| Formula | Symmetry | Theory | Result |
|---|---|---|---|
| Ba2LaMnTe5 | No. 36 | r2SCAN+rVV10 | B0 32 GPa |
| NaAgO | I4/mmm | r²SCAN | modulus of rigidity 20.3 GPa; elastic modulus 53.8 GPa; Poisson's ratio (μ) 0.32; ρ_calc 4.77 g cm⁻³; bulk modulus −V(∂P/∂V) 50.0 GPa; AU 1.2 |
| RbTl2BiF6 | No. 14 | r²SCAN | average atomic basin volume of rubidium from Bader analysis 26.5 Å3; average atomic basin volume of thallium from Bader analysis 31.5 Å3; average atomic basin volume of bismuth from Bader analysis 17.6 Å3; average atomic basin volume of fluorine from Bader analysis 17.6 Å3 |
| AgC5O3NH4S | No. 5 | HSE | calculated smallest direct band-gap energy Eg,dir 3.77 eV; calculated band gap in the presence of spin-orbit coupling 3.70 eV |
| LiFePO4 | Cmcm | r2SCAN+U | average atomic basin volume of lithium from Bader analysis 3.2 Å3; average atomic basin volume of iron from Bader analysis 9.5 Å3; average atomic basin volume of phosphorus from Bader analysis 2.8 Å3; average atomic basin volume of oxygen from Bader analysis 13.9 Å3 |
| ZrMn6Ge5Sb | P-6m2 | r²SCAN | absolute local spin moment on Mn including SOC 2.59 μB |
| Sr2MgBr6 | P21/c | r2SCAN+rVV10 shifted to the HSE06 gap | refractive index n at 24° from [100] (λ = 589 nm) 1.89; index of refraction at 589 nm for light polarized 58° from the c-axis 1.89; refractive index along the b axis at 589 nm 1.90 |
| Fe5Co3 | No. 65 | r²SCAN | 400–700 nm absorption cross section per volume of a sphere in water in the small-particle limit 13 μm²/μm³; 700–1350 nm absorption cross section per volume of a sphere in water in the small-particle limit 5.6 μm²/μm³ |
| Eu2O2Cl | No. 164 | r²SCAN | magnetization 1.59 T; degree of spin polarisation at the Fermi energy 100 % |
| Na3Mn2US6 | No. 12 | r²SCAN | mean energy of the filled sulfur 3p states measured from the valence band edge -2.51 eV |
| Tl3VSe4 | No. 217 | r2SCAN+rVV10 | electron effective mass mn* (density of states) 6.0 m0; effective DOS Nc (T = 300 K) 3.7e+20 cm^-3; gap to the next-higher conduction band 0.02 eV; effective mass (holes) 1.2 m0; DOS effective mass m*_DOS (holes) 5.3 m0; Nv at 300 K 3.1e+20 cm^-3 |
| CuC10N2H6I4Br2 | P-1 | r2SCAN+rVV10 | modulus of rigidity 5.6 GPa; elastic modulus 14.6 GPa; Poisson's ratio (μ) 0.30; ρ_calc 3.36 g cm⁻³; bulk modulus −V(∂P/∂V) 11.1 GPa; AU 4.4 |